Simulation summary

Within DFT (r2SCAN), cadmium(II) chromate [I41/a] (remark: no self-trapped carrier was found) is found to have an electron self-trapping energy of 0.00 eV. Ba2S8Sn3 [Pc] was studied in DFT (r2SCAN), where its electron self-trapping energy equals 0.57 eV, its depth of the self-trapped electron's level equals 1.73 eV and its self-trapping energy of an electron on a metal or metalloid equals 0.57 eV.